First-principles data

Q: What does optB88-vdW//rev-vdW-DF2 give for H elimination from adsorbed Ir(hfac)(CO)2, Ir(hfac)(CO)2* → Ir(CF3C(O)CC(CF3)O)(CO)2* + H*, on Ir(111) at an Al precoverage of 11.2 nm⁻² (1.61 nm² cell, hfac: hexafluoroacetylacetonate) (remark: the same calculation in rev-vdW-DF2 missed its lab check on clean surfaces' barriers; the surface itself rearranges; the layer rearranges into a higher form than its reference, and a lower one may exist; the search may have missed a lower arrangement of the layer; only an estimate, as no saddle converged; it binds differently on the clean surface; further bonds break past the saddle)?
A: The transition-state destabilisation relative to the clean surface, both energies referenced to the gas (positive = less stable) is -1.95 eV.

Q: What does BEEF-vdW on rev-vdW-DF2 geometries give for an ordered monolayer of the alcohol C18H38O (R-OH → RO* + ½ H2, R = octadecyl) on clean RuAl(110) surface (3.99 molecules per nm², 1 per cell) (remark: this kind of calculation missed its lab check; r2SCAN+rVV10's magnetism here may be an artefact; such changes were mostly too negative)?
A: The work function change upon coating is -1.86 eV.

Q: What does HSE06 on r²SCAN+rVV10 geometries give for AlN, layered hexagonal, buckling suppressed by constraint, cation-site dopants B (4.17%) and Y (4.17%) (stress-free, one quasi-random Al44B2Y2N48 cell) (remark: not checked against measurements)?
A: The valence band offset relative to the wurtzite phase (anion-aligned) is 1.34 eV and the conduction-band offset relative to the wurtzite phase, aligned at the anions is -0.02 eV.

Task: estimate the HSE06 ΔSCF on r²SCAN+rVV10 geometries result for a C atom (bonded to 2 H, C and Al; one of 3 alike) of intact adsorbed AlEt3 on β-Si3N4(0001) carrying 6.0 F nm⁻² and 6.0 NH nm⁻² (coverage 0.67 per nm²) (remark: its lab check passed, but had no case like this; at best metastable, as a reacted form is lower).
Answer: C 1s core ionization energy (relative to the vacuum level of the surface with no adsorbate, calibrated using one experimental peak) 288.23 eV

Task: estimate the r²SCAN result for an extra F atom in amorphous Ru72B28 (mean over cells, most stable site half filled in equilibrium with ideal F2 gas) (remark: not checked against measurements; a most stable site has a host atom moved to another place, and a lower one may have been missed; a site's energy may be too low, if the glass itself settled; a learned potential made the glass).
Answer: lg(p_gas/bar) at 25 °C -19.2, lg(p_gas/bar) at 100 °C -13.7 and lg(p_gas/bar) at 400 °C -4.1

Task: estimate the LAK on r²SCAN geometries result for an O atom (bonded to 4 In; to 3 In without the defect; 3.18 Å from the defect) at an O vacancy (charge +2; the missing O was bonded to 3 In; nearest metals In at 1.9 Å, In at 2.1 Å, In at 3.0 Å, In at 3.6 Å and In at 3.7 Å) in amorphous oxide of In and Zn in the atomic ratio 5:1 (remark: such values missed their lab check; a learned potential made the glass; includes a lasting rearrangement of the glass).
Answer: ¹⁷O quadrupole coupling constant (C_Q) 2.39 MHz

Task: estimate the r²SCAN+rVV10 result for the band of the O-H stretch of weakly hydrogen-bonded OH bonded to Ga and W (one mode per cell) at the reacting site after the step O-H* + WF6 → O-WF5* + HF on amorphous InGaZnO4 surface with 6.9 OH groups per nm² (1.2 nm² cell) (remark: not checked against measurements; one small patch, and a learned potential made the glass; the product may have lower forms).
Answer: surface-normal component of the infrared intensity per cell 84 km/mol

Q: What does HSE06 on r²SCAN geometries give for an In atom (bonded to 5 O; to 6 O without the defect; 2.55 Å from the defect) at an O vacancy holding two H (charge 0; as two H on metals; the missing O was bonded to 2 In and 2 Ga; nearest metals Ga at 1.8 Å, In at 2.3 Å, Ga at 2.5 Å, In at 2.6 Å and Ga at 3.5 Å) in amorphous oxide of In and Ga in the atomic ratio 3:1 (remark: such values missed their lab check, which had only other elements; a learned potential made the glass; the sign means little, as η is near 1)?
A: The ¹¹⁵In quadrupole coupling C_Q (eQV_zz/h) is -230 MHz.